First-principles data

- 3C-SiC in F-43m, substitutional Cu on the Si site (Cu_Si), q = -1, 2 unpaired spins: GGA-PBEsol (remark: rough, as its electronic state depends on the k-points; sensitive to a small gap between the defect's levels) on-site force constant of Cu (softest direction) 8.9 eV/Å², on-site force constant of Cu (intermediate direction) 8.9 eV/Å², on-site force constant of Cu (stiffest direction) 11.9 eV/Å²